{"compound": "La6ZrO12", "space_group": "R-3", "system": "neutral Zr-on-La antisite, 38-atom cell", "method": "DFT (r2SCAN)", "average outward relaxation of the first-neighbor shell around the defect [angstrom]": -0.183, "maximum atomic displacement in the host lattice [angstrom]": 0.402}
{"compound": "Hf1 N3 Sc2", "space_group": "P-3m1", "system": "neutral V_Hf defect, calculated in a cell of 24 atoms", "method": "DFT (r2SCAN)", "average outward relaxation of the first-neighbor shell around the defect [angstrom]": 0.118, "maximum atomic displacement in the host lattice [angstrom]": 0.119}
{"compound": "Al3 Ba1 Zn1", "space_group": "I4mm", "system": "neutral V_Al defect (4-fold site), calculated in a cell of 45 atoms", "method": "DFT (r2SCAN)", "average outward relaxation of the first-neighbor shell around the defect [angstrom]": 0.035, "maximum atomic displacement in the host lattice [angstrom]": 0.182}
{"compound": "Ag8 Ba1 Te6", "space_group": "R-3", "system": "neutral V_Ag defect (7-fold site), calculated in a cell of 30 atoms", "method": "DFT (PBEsol)", "average outward relaxation of the first-neighbor shell around the defect [angstrom]": -0.336, "maximum atomic displacement in the host lattice [angstrom]": 0.803}
{"compound": "Bi1 Co2 Ga1 Nb2", "space_group": "I-42d", "system": "neutral V_Bi defect, calculated in a cell of 24 atoms", "method": "DFT (r2SCAN)", "average outward relaxation of the first-neighbor shell around the defect [angstrom]": -0.049, "maximum atomic displacement in the host lattice [angstrom]": 0.102}
{"compound": "Mo1 S10 W4", "space_group": "R3m", "system": "neutral V_S defect (site 6 of 10), calculated in a cell of 45 atoms", "method": "r2SCAN+D3(BJ)", "average outward relaxation of the first-neighbor shell around the defect [angstrom]": -0.022, "maximum atomic displacement in the host lattice [angstrom]": 0.103}
{"compound": "Cd3 Pb3 S5 Se1", "space_group": "P1", "system": "neutral Cd_Pb defect (site 2 of 3), calculated in a cell of 24 atoms", "method": "DFT (r2SCAN)", "average outward relaxation of the first-neighbor shell around the defect [angstrom]": -0.136, "maximum atomic displacement in the host lattice [angstrom]": 0.482}
{"compound": "Mg2VRh5B2", "space_group": "P4/mbm", "system": "neutral Rh vacancy (14-fold site), 40-atom cell", "method": "DFT (r2SCAN)", "remark": "doubtful: a label or description may not fit the structure that was computed", "average outward relaxation of the first-neighbor shell around the defect [angstrom]": 0.020, "maximum atomic displacement in the host lattice [angstrom]": 0.128}
{"compound": "N8 Sc1 Zr6", "space_group": "Fm-3m", "system": "neutral V_N defect (5-fold site), calculated in a cell of 30 atoms", "method": "DFT (r2SCAN)", "average outward relaxation of the first-neighbor shell around the defect [angstrom]": 0.074, "maximum atomic displacement in the host lattice [angstrom]": 0.089}
{"compound": "Ca2Pt4Zn3Ga", "space_group": "P-4m2", "system": "neutral Ca vacancy, 30-atom cell", "method": "DFT (r2SCAN)", "average outward relaxation of the first-neighbor shell around the defect [angstrom]": -0.015, "maximum atomic displacement in the host lattice [angstrom]": 0.113}
{"compound": "As2 Ga3 In4 Sb5", "space_group": "P1", "system": "neutral V_As defect (next to 4 Ga and 2 In), calculated in a cell of 28 atoms", "method": "DFT (PBEsol)", "average outward relaxation of the first-neighbor shell around the defect [angstrom]": 0.309, "maximum atomic displacement in the host lattice [angstrom]": 0.396}
{"compound": "Sn5Ge4Si3", "space_group": "Cm", "system": "neutral Si vacancy (next to 3 Ge and 1 Si), 36-atom cell", "method": "DFT (r2SCAN)", "average outward relaxation of the first-neighbor shell around the defect [angstrom]": -0.591, "maximum atomic displacement in the host lattice [angstrom]": 2.433}
{"compound": "MgZn2Te3", "space_group": "I-4m2", "system": "neutral Mg-on-Zn antisite, 30-atom cell", "method": "DFT (r2SCAN)", "average outward relaxation of the first-neighbor shell around the defect [angstrom]": 0.111, "maximum atomic displacement in the host lattice [angstrom]": 0.126}
{"compound": "Ga1 Si1 Ti6", "space_group": "P-6m2", "system": "neutral V_Ti defect (site 1 of 2), calculated in a cell of 24 atoms", "method": "DFT (r2SCAN)", "average outward relaxation of the first-neighbor shell around the defect [angstrom]": -0.058, "maximum atomic displacement in the host lattice [angstrom]": 0.234}
{"compound": "Al3 Ge2 Mn1 Y3", "space_group": "P-62m", "system": "neutral V_Y defect, calculated in a cell of 27 atoms", "method": "DFT (r2SCAN)", "remark": "not the ground state", "average outward relaxation of the first-neighbor shell around the defect [angstrom]": -0.039, "maximum atomic displacement in the host lattice [angstrom]": 0.084}
{"compound": "Ag2 K2 Se4 Ti1", "space_group": "C222", "system": "neutral Ti_Ag defect (site 2 of 2), calculated in a cell of 36 atoms", "method": "DFT (r2SCAN)", "average outward relaxation of the first-neighbor shell around the defect [angstrom]": -0.164, "maximum atomic displacement in the host lattice [angstrom]": 0.237}
{"compound": "Ga1 Ir2 Mg2", "space_group": "P4/mbm", "system": "neutral V_Ga defect, calculated in a cell of 40 atoms", "method": "DFT (r2SCAN)", "average outward relaxation of the first-neighbor shell around the defect [angstrom]": -0.089, "maximum atomic displacement in the host lattice [angstrom]": 0.107}
{"compound": "Bi1 Mg5 Y6", "space_group": "Immm", "system": "neutral Bi_Mg defect (site 1 of 3), calculated in a cell of 24 atoms", "method": "DFT (r2SCAN)", "average outward relaxation of the first-neighbor shell around the defect [angstrom]": -0.033, "maximum atomic displacement in the host lattice [angstrom]": 0.203}
{"compound": "Ag1 Al1 Y1", "space_group": "P-6m2", "system": "neutral V_Y defect (site 1 of 2), calculated in a cell of 36 atoms", "method": "DFT (r2SCAN)", "remark": "doubtful: a label or description may not fit the structure that was computed", "average outward relaxation of the first-neighbor shell around the defect [angstrom]": -0.159, "maximum atomic displacement in the host lattice [angstrom]": 0.493}
{"compound": "CdZnTe2", "space_group": "R3m", "system": "neutral Cd-on-Te antisite (next to 3 Cd and 1 Zn), under -3% of biaxial strain in the (0001) plane ({111} on the underlying cubic axes), 28-atom cell", "method": "DFT (PBEsol)", "average outward relaxation of the first-neighbor shell around the defect [angstrom]": -0.196, "maximum atomic displacement in the host lattice [angstrom]": 0.680}
{"compound": "Co1 Ge2 Sr1", "space_group": "R-3m", "system": "neutral V_Sr defect, calculated in a cell of 32 atoms", "method": "DFT (r2SCAN)", "average outward relaxation of the first-neighbor shell around the defect [angstrom]": -0.075, "maximum atomic displacement in the host lattice [angstrom]": 0.088}
{"compound": "Ge9 Sn5", "space_group": "Cm", "system": "neutral Ge_Sn defect (site 5 of 5), calculated in a cell of 42 atoms", "method": "DFT (r2SCAN)", "average outward relaxation of the first-neighbor shell around the defect [angstrom]": -0.134, "maximum atomic displacement in the host lattice [angstrom]": 0.159}
{"compound": "TaIr5", "space_group": "Cmmm", "system": "neutral Ta vacancy, 36-atom cell", "method": "DFT (r2SCAN)", "average outward relaxation of the first-neighbor shell around the defect [angstrom]": -0.007, "maximum atomic displacement in the host lattice [angstrom]": 0.069}
{"compound": "GaAl3N4", "space_group": "P-1", "system": "neutral N vacancy (site 2 of 5), 32-atom cell", "method": "DFT (r2SCAN)", "average outward relaxation of the first-neighbor shell around the defect [angstrom]": -0.005, "maximum atomic displacement in the host lattice [angstrom]": 0.022}